Calculated properties

Q: What does DFT-r2SCAN give for Co3Pt [Pm-3m] (at 20 GPa)?
A: The mean atomic volume is 11 Å3/atom.

Q: What does DFT-PBEsol give for Cd₂HgS₃ [Imm2, #44] ((001) biaxial strain, ε_∥ = -2.25%, ε_⊥ = 0) (remark: without LO-TO splitting)?
A: The top zone-centre optical mode is 312 cm-1.

Task: estimate the DFT-PBE result for a 2D form of Mo₂SSe₃ (uniaxial Δa/a_0 = +4%, with a the shortest lattice vector) (remark: doubtful).
Answer: ionisation energy 5.3 eV

Q: What does DFT-PBE give for Ba₂ZrSnO₆ [P4/mmm, #123]?
A: The ε(0) is 34.

Task: estimate the revPBE+D3(BJ) result for GeSiO₄ [P2₁2₁2, #18] (external pressure of 8 GPa).
Answer: theoretical bandgap 3.3 eV

Task: estimate the DFT-PBEsol result for a 2D form of WSSe (biaxially strained in plane by +1.2%).
Answer: E_strain 4.210 meV/atom and average in-plane stress σ_2D (+ tensile, − compressive) 1.930 N/m

Task: estimate the GFN1-xTB (tight binding) result for Al4P2AsSb [P-42m] (-2.4% uniaxial strain along [110]).
Answer: lowest ω_opt(Γ) (< 0 if imaginary) 44.65 cm-1

Task: estimate the r²SCAN+rVV10 result for HfTe₂ [P6₃/mmc, #194].
Answer: mean atomic volume 31 Å3/atom

Task: estimate the PET-OMat-S (machine-learned potential) result for HfTaNb2N4 [P2/m] (at 5 GPa).
Answer: mean atomic volume 11 Å3/atom

Q: What does vdW-DF2 give for Al4Ge [R-3m]?
A: The mean atomic volume is 27 Å3/atom.

Q: What does rSCAN give for GaBNP [P3m1, #156]?
A: The mean atomic volume is 12 Å3/atom.

Q: What does DFT-PBEsol give for Mo₃Ru₃Co [R3m, #160] (+1.5% (0001) biaxial strain)?
A: The net magnetic moment μ is 0.1 μB/atom.